- Nb$_6$InSn (#200): DFT (PBEsol) E$_f$ -0.11 eV/atom
- Hf$_4$V$_3$C$_3$Cl$_7$F (#156): DFT (r2SCAN) volume per atom 17.9 Å³ per atom
- Zn$_3$Si$_2$O$_7$ (1 0 3) surface (#4): DFT (r2SCAN) (remark: perhaps lowered by a distortion) surface energy 1.00 J/m2
- GeSbTe$_3$ (#148): r2SCAN+rVV10 shear modulus of elasticity 15 GPa, modulus of elasticity 37 GPa
- Sc$_3$Hf$_2$WOs$_6$ (#164): DFT (r2SCAN) magnetization M 0.00 μ_B/atom
- LiInS2 (I41/amd): hybrid DFT (HSE06) calculated smallest valence-to-conduction band separation at the same k-point 2.51 eV [measured: LiInS2 (Pna21): band gap 3.6 eV]
- Pb$_3$CdTe$_4$ (#221): hybrid DFT (HSE06) calculated E$_g$ 0.00 eV
- V$_3$BN (#63): DFT (r2SCAN) E$_f$ -1.00 eV/atom
- CuPdCl$_4$ (#55): hybrid DFT (HSE06) calculated E$_g$ 2.59 eV
- RhTiSbO$_6$ (#102): r2SCAN+U volume per atom 10.9 Å³ per atom
- ordered MnGe$_{0.25}$Si$_{0.75}$ (#6): r2SCAN, with independent particles imaginary refractive index k of the film at 193 nm 2.65, index of refraction of the film at 193 nm 1.85, thickness for OD 3 at 193 nm 40 nm
- Hf4C3Cl2 (P-3m1): DFT (r2SCAN) volume per atom 15.8 Å³ per atom
- Ni3ZnAlGe5 (Immm): r2SCAN, at 300 K with vibrations phonon-corrected volume V at 300 K from the r2SCAN meta-GGA 14.97 Å³ per atom
- Sn$_2$SbSe (#166): G₀W₀@r2SCAN hot-electron lifetime at 2 eV (G0W0) 13.5 fs, G0W0 electron inelastic mean free path at 2 eV 15.3 nm, G0W0 electron inelastic mean free path at 5 eV 2.4 nm, G0W0 hole lifetime at 2 eV 6.0 fs, hole IMFP at 2 eV (G0W0) 4.7 nm
- Al$_7$Si$_2$P$_7$ (#160): DFT (r2SCAN) mass per unit volume 2.33 g/cm^3, energy relative to competing phases 86 meV per atom, E$_{coh}$ 4.20 eV/atom
- MgPd2Tl (Fm-3m): DFT (r2SCAN) volume per atom 17.2 Å³ per atom
- Na2Al2GeSb (P4mm): r2SCAN, for the best-conducting or the mean polarisation lowest plasmon resonance energy (max-conductivity or avg. polarization) 1.69 eV
- CdZn3(CN2)4 (C2): r2SCAN+rVV10 magnetization M 0.00 μ_B/atom
- Cs4Ta2S11 (Pca21): r2SCAN+rVV10 volume per atom 29.7 Å³ per atom
- BaTaNbO6 (P63): r2SCANh calculated E$_g$ 5.24 eV
- BaBiSb (#187): DFT (PBEsol) magnetization M 0.00 μ_B/atom
- Mo2SiAs (P-6m2), (0001) surface: DFT (PBEsol) work function Φ 5.15 eV
- Mg$_3$GeBr$_3$ (2 1 0) surface (#221): DFT (PBEsol) (remark: perhaps lowered by a distortion) surface energy 0.17 J/m2
- CaNiCo2O6 (R-3): DD-r2SCANH difference between the lowest direct and fundamental band gaps (E$_{dir}$ − E$_g$) in DD-r2SCANH 0.03 eV